According to optB88-vdW, a neutral As-on-P antisite (site 2 of 2) in GaAl6P4As3 (space group Imm2) (28-atom cell, from the pure elements) (remark: doubtful: it includes the strain energy of another functional's geometry) has a defect formation enthalpy ΔHf of 0.41 eV.

According to r²SCAN, Nb2O3 (space group R-3) has an atomic volume of 13.6 Å3/atom.

According to HSE06+D3(BJ), a neutral Ta vacancy in TaSn2S3Se3 (space group P3m1) (36-atom cell, from the pure elements) (remark: doubtful: it includes the strain energy of another functional's geometry) has a defect formation enthalpy ΔHf of 3.33 eV.

According to PBEsol, the (010) surface plane of Ru₂Co₂NiAl₅ (space group Amm2) (4.1 Å film) has a surface energy per unit area of 2.48 J/m2.